DFT results

1. gas-phase dissociation n-C6H14 → nBu + C2H5, parent molecule: hexane: ωB97M-V//ωB97X-D3(BJ) (remark: not checked against measurements) bond dissociation energy D_0 3.72 eV
2. MoCl4(g) + 2 SiH4(g) → Mo(s) + 2 SiCl2(g) + 4 H2(g): r2SCAN+rVV10//rev-vdW-DF2 (remark: this method missed its lab check, putting depositions too far uphill) reaction energy from total electronic energies 1.00 eV, reaction Gibbs energy at 200 °C with all gaseous species at partial pressures of 1 bar -0.92 eV, reaction Gibbs energy at 300 °C with all gaseous species at partial pressures of 1 bar -1.28 eV, reaction Gibbs energy at 400 °C with all gaseous species at partial pressures of 1 bar -1.65 eV
3. CF2 on the GaN(0001) surface with 3/4 ML NH2 and 1/4 ML NH3 on the top Ga atoms, non-dissociative adsorption, θ = 0.95 nm⁻²: ωB97M-V//r2SCAN+rVV10 (remark: not checked against measurements; the slab has an unscreened polarization field; at best metastable, as a reacted form is lower in r2SCAN+rVV10) energy of adsorption, negative when adsorption is favorable -0.47 eV
4. sublimation 1/2 Os2(C5HF6N2)2(CO)6(s) → OsC8F6HN2O3(g) (C5HF6N2 has SMILES FC(F)(F)c1cc(C(F)(F)F)[n-]n1), molecular solid crystallizing in P-421m, primitive cell containing 2 formula units: rev-vdW-DF2 (remark: this method missed its lab check on differences between like compounds) change in zero-point vibrational energy (ZPVE) upon sublimation -8.8 kJ mol⁻¹
5. adsorbed tantalum cluster of 5 atoms on single-layer WS2, most stable structure located, not reacted with the substrate: DFT (PBEsol) (remark: the same calculation in r2SCAN+rVV10 missed its lab check) cluster binding energy per atom vs. separated adatoms on the surface (positive = bound) 3.26 eV, energy per atom relative to the bulk metal 2.89 eV, mean adsorption energy per atom relative to free atoms (positive = exothermic) 6.05 eV
6. methylated amorphous SiO2 with 2.8 × 10¹⁴ Si-CH3/cm² and 1.4 × 10¹⁴ OH/cm² (SiOCH model), reaction OH* + OctPO3H2 → C8H18O3P* + H2O (OctPO3H2 = octylphosphonic acid), 10 Pa gas pressure, 2.90 nm² cell: transition-state theory on rev-vdW-DF2//r2SCAN+rVV10 (remark: this method missed its lab check on sticking probabilities; one patch of a glass that a learned potential made; the slab may have a lower form) Arrhenius activation energy of the reaction from the adsorbed state at 250 °C 0.80 eV, base-10 logarithm of the unimolecular rate constant from the adsorbed state in s⁻¹ at 250 °C 3.8, log10 of the backward rate constant (s⁻¹) at 250 °C 8.2, log10 of the fraction of impinging molecules that react at 250 °C -4.6
7. pristine Rh(111), C atom (bonded to 2 O and C, and to Rh of the surface) of intact adsorbed CF3COOH, θ = 1.01 nm⁻²: r2SCAN ΔSCF on r2SCAN+rVV10 geometries (remark: not checked against measurements) work-function-corrected C 1s BE shift (adsorbate-free surface Φ added) relative to C bonded to 2 O and C in gas-phase CF3COOH -4.92 eV, initial-state contribution to the C 1s core-level shift relative to C bonded to 2 O and C in gas-phase CF3COOH (work function of the adsorbate-free surface added) -0.80 eV, screening contribution to the C 1s binding energy shift with respect to C bound to 2 O and C in gaseous CF3COOH (adsorbate-free surface work function added) -4.12 eV
8. amorphous indium gallium zinc oxide with an atomic ratio of In:Ga:Zn = 1:3:2, Zn atom (bonded to 4 O; 2.83 Å from the defect) at an O vacancy (charge +2; the missing O was bonded to 1 In, 1 Ga and 2 Zn; nearest metals In at 2.4 Å, Zn at 2.5 Å, Zn at 2.8 Å, Ga at 3.0 Å and Ga at 3.3 Å): r2SCAN meta-GGA (remark: such values missed their lab check; a learned potential made the glass) QCC C_Q for Zn-67 25.4 MHz, η_Q 0.34